Relaxed structures from a DFT study of MgZnO2 (Pmc21) with Sb on 6.25% of the Zn sites (1.3×10²¹ cm⁻³); ordered alloy, periodic array of neutral dopants, at the undoped r2SCAN lattice

They can include metastable forms, forms that only their symmetry keeps from distorting, and reference structures, such as a clean host or a free molecule. Many lattices were held, and may come from another functional.

A doped cell (16 Mg, 32 O, 1 Sb and 15 Zn atoms), relaxed in r2SCAN on the undoped crystal's lattice:
64
Lattice="6.5291 5.614 5.1527 -6.5291 -5.614 5.1527 6.5291 -5.614 -5.1527" pbc="T T T"
Mg 3.267 -6.561 -2.575
Zn 4.829 -3.74 -2.579
Sb 8.161 -3.735 -2.532
O 3.246 -4.706 -1.958
O 6.406 -4.787 -1.891
Zn 1.632 -7.42 -0.066
Mg 0.013 -4.647 0.004
Mg 3.251 -4.647 0.004
Zn 1.632 -1.87 0.02
Zn 4.897 -1.866 0.002
Mg 6.483 -4.702 0.101
Zn 8.161 -1.809 0.095
O 1.632 -9.377 0.448
O 8.161 -3.758 0.497
O 0.014 -6.522 0.617
O 3.251 -6.522 0.617
O 1.632 -3.748 0.608
O 4.874 -3.742 0.592
O 0 -0.901 0.611
O 3.265 -0.901 0.611
O 6.509 -0.895 0.615
O 9.813 -0.895 0.615
Zn 8.161 -3.753 2.536
Mg -0.043 -6.476 2.58
Mg 3.308 -6.476 2.58
Zn -1.637 -3.735 2.572
Zn 1.632 -3.731 2.593
Zn 4.901 -3.735 2.572
Mg -0.04 -1.03 2.573
Mg 3.304 -1.03 2.573
Mg 6.527 -0.947 2.577
Zn 4.964 1.874 2.573
Zn 8.161 1.865 2.579
O -3.269 -4.726 3.104
O 6.534 -4.726 3.104
O 8.161 -1.871 3.116
O -1.613 -7.479 3.163
O 1.632 -7.284 3.224
O -0.012 -4.644 3.207
O 3.277 -4.644 3.207
O -1.668 -1.877 3.183
O 4.932 -1.877 3.183
O 1.632 -1.833 3.16
O 6.547 0.908 3.194
O 3.388 0.827 3.262
Mg -3.23 -4.691 5.059
Mg 6.495 -4.691 5.059
Mg -0.004 -4.638 5.169
Mg 3.269 -4.638 5.169
Zn -1.652 -1.877 5.166
Zn 1.632 -1.877 5.15
Zn 4.917 -1.877 5.166
Zn 4.896 3.748 5.154
Mg 3.31 0.912 5.253
O -1.662 -3.766 5.749
O 1.632 -3.755 5.748
O 4.927 -3.766 5.749
O 4.919 1.872 5.744
O -0.008 -0.961 5.775
O 3.273 -0.961 5.775
Mg 0.006 -1.003 7.731
Mg 3.258 -1.003 7.731
O -1.652 -1.865 8.315
O 1.632 -1.877 8.34

A doped cell (16 Mg, 32 O, 1 Sb and 15 Zn atoms, net moment 1 μB), relaxed in r2SCAN on the undoped crystal's lattice:
64
Lattice="6.5291 5.614 5.1527 -6.5291 -5.614 5.1527 6.5291 -5.614 -5.1527" pbc="T T T"
Sb 8.161 -3.491 -2.738
Mg 3.292 -6.533 -2.566
Zn 4.967 -3.758 -2.566
O 3.291 -4.668 -1.972
O 6.541 -4.811 -1.864
Zn 1.632 -7.416 -0.097
Mg 3.271 -4.637 -0.009
Zn 1.632 -1.875 0.021
Zn 4.903 -1.874 0.007
Mg 6.535 -4.699 0.098
O 1.632 -9.398 0.201
Zn 8.161 -1.815 0.153
O 0.014 -6.512 0.602
O 3.25 -6.512 0.602
O 1.632 -3.76 0.592
O 4.899 -3.75 0.585
O 8.161 -3.732 0.603
O 0.001 -0.921 0.618
O 3.263 -0.921 0.618
O 6.489 -0.891 0.637
O 9.834 -0.891 0.637
Mg -0.05 -6.495 2.585
Mg 3.314 -6.495 2.585
Zn 1.632 -3.779 2.582
Zn -1.642 -3.725 2.563
Zn 4.906 -3.725 2.563
Zn 8.161 -3.747 2.623
Mg -0.004 -1.022 2.592
Mg 3.268 -1.022 2.592
Mg 6.502 -0.919 2.587
Zn 4.827 1.856 2.586
Zn 8.161 1.853 2.585
O -3.245 -4.744 3.09
O 6.51 -4.744 3.09
O 8.161 -1.818 3.092
O -1.628 -7.482 3.178
O -0.03 -4.646 3.194
O 3.295 -4.646 3.194
O -1.653 -1.871 3.187
O 1.632 -1.905 3.164
O 4.918 -1.871 3.187
O 6.502 0.946 3.181
O 1.632 -7.142 3.347
O 3.252 0.803 3.289
Mg -3.21 -4.712 5.048
Mg 6.475 -4.712 5.048
Zn 1.632 -1.896 5.146
Mg 6.523 0.977 5.144
Mg -0.002 -4.649 5.163
Mg 3.267 -4.649 5.163
Zn -1.65 -1.887 5.173
Zn 4.914 -1.887 5.173
Zn 4.891 3.74 5.159
Mg 3.259 0.915 5.251
O -1.651 -3.772 5.742
O 4.915 -3.772 5.742
O 4.894 1.864 5.738
O 1.632 -3.77 5.754
O 0 -0.974 5.775
O 3.265 -0.974 5.775
Mg 0.007 -1.017 7.727
Mg 3.257 -1.017 7.727
O -1.637 -1.868 8.33
O 1.632 -1.886 8.344

A doped cell (16 Mg, 32 O, 1 Sb and 15 Zn atoms), relaxed in r2SCAN on the undoped crystal's lattice:
64
Lattice="6.5291 5.614 5.1527 -6.5291 -5.614 5.1527 6.5291 -5.614 -5.1527" pbc="T T T"
Mg 3.272 -6.557 -2.58
Zn 4.839 -3.743 -2.577
Sb 8.144 -3.716 -2.58
O 3.253 -4.704 -1.959
O 6.433 -4.779 -1.878
Zn 1.635 -7.426 -0.081
Mg 0.014 -4.652 0.003
Mg 3.251 -4.65 0.003
Zn 1.634 -1.868 0.019
Zn 4.897 -1.866 -0.001
Mg 6.49 -4.699 0.113
Zn 8.164 -1.81 0.11
O 1.639 -9.385 0.364
O 8.16 -3.752 0.512
O 0.022 -6.525 0.62
O 3.248 -6.524 0.619
O 1.632 -3.748 0.603
O 4.873 -3.741 0.588
O 0.001 -0.899 0.611
O 3.267 -0.9 0.61
O 6.507 -0.892 0.611
O 9.82 -0.891 0.614
Mg -0.033 -6.479 2.585
Mg 3.307 -6.477 2.584
Zn 8.163 -3.753 2.551
Zn -1.629 -3.731 2.564
Zn 1.635 -3.728 2.587
Zn 4.894 -3.723 2.568
Mg -0.035 -1.023 2.576
Mg 3.297 -1.014 2.575
Mg 6.523 -0.942 2.57
Zn 4.956 1.877 2.572
Zn 8.16 1.864 2.582
O -3.257 -4.731 3.083
O 6.523 -4.728 3.083
O 8.162 -1.861 3.1
O -1.608 -7.481 3.159
O 1.641 -7.292 3.248
O -0.009 -4.643 3.204
O 3.277 -4.642 3.206
O -1.664 -1.875 3.181
O 4.927 -1.865 3.182
O 1.633 -1.835 3.158
O 6.537 0.911 3.193
O 3.335 0.858 3.256
Mg -3.222 -4.699 5.037
Mg 6.494 -4.696 5.038
Zn 1.633 -1.88 5.147
Mg -0.002 -4.636 5.166
Mg 3.271 -4.635 5.168
Zn -1.654 -1.878 5.166
Zn 4.923 -1.877 5.167
Zn 4.9 3.748 5.154
Mg 3.299 0.919 5.255
O -1.664 -3.768 5.748
O 4.933 -3.767 5.749
O 4.919 1.871 5.735
O 1.634 -3.755 5.751
O -0.008 -0.965 5.768
O 3.275 -0.96 5.762
Mg 0.007 -1.006 7.724
Mg 3.263 -1.007 7.719
O -1.65 -1.865 8.314
O 1.635 -1.876 8.337

A doped cell (16 Mg, 32 O, 1 Sb and 15 Zn atoms), relaxed in r2SCAN on the undoped crystal's lattice:
64
Lattice="6.5291 5.614 5.1527 -6.5291 -5.614 5.1527 6.5291 -5.614 -5.1527" pbc="T T T"
Sb 8.161 -3.774 -2.681
Zn 4.875 -3.746 -2.569
O 3.286 -4.7 -1.965
O 6.576 -4.681 -1.79
O 1.632 -9.365 -0.188
Zn 1.632 -7.422 -0.144
Mg 0.018 -4.668 0.003
Mg 3.246 -4.668 0.003
Zn 4.866 -1.858 0.004
Zn 1.632 -1.846 0.031
Mg 6.515 -4.671 0.24
Zn 8.161 -1.863 0.203
O 0.04 -6.537 0.646
O 3.224 -6.537 0.646
O 1.632 -3.739 0.582
O 4.846 -3.73 0.576
O 0.008 -0.86 0.638
O 3.257 -0.86 0.638
O 6.497 -0.891 0.57
O 9.826 -0.891 0.57
O 8.161 -3.745 0.673
Mg 6.5 -0.927 2.531
Mg 9.823 -0.927 2.531
Mg -0.012 -6.526 2.617
Mg 3.276 -6.526 2.617
Zn -1.565 -3.715 2.555
Zn 1.632 -3.718 2.565
Zn 4.829 -3.715 2.555
Mg -0.019 -0.965 2.612
Mg 3.283 -0.965 2.612
Zn 4.919 1.868 2.584
Zn 8.161 1.854 2.604
Zn 8.161 -3.747 2.747
O -3.161 -4.773 2.98
O 6.426 -4.773 2.98
O 8.161 -1.76 3.018
O -1.606 -7.499 3.164
O 0.031 -4.677 3.208
O 3.234 -4.677 3.208
O -1.646 -1.849 3.177
O 1.632 -1.832 3.151
O 4.911 -1.849 3.177
O 6.508 0.914 3.188
O 1.632 -7.526 3.275
O 3.218 0.933 3.363
Mg -3.214 -4.701 4.947
Mg 6.478 -4.701 4.947
Zn 1.632 -1.89 5.139
Mg -0.005 -4.628 5.17
Mg 3.269 -4.628 5.17
Zn -1.683 -1.882 5.166
Zn 4.947 -1.882 5.166
Zn 4.928 3.756 5.156
Mg 3.279 0.943 5.392
O -0.018 -0.983 5.733
O 3.282 -0.983 5.733
O 4.947 1.884 5.729
O -1.685 -3.777 5.753
O 1.632 -3.757 5.771
O 4.95 -3.777 5.753
Mg -0.009 -1.046 7.688
Mg 3.273 -1.046 7.688
O -1.659 -1.885 8.317
O 1.632 -1.873 8.342
